crystal  symmetry  functional  net magnetic moment [μB per atom]
Cd2Gd  Fd-3m  DFT-PBEsol  2.48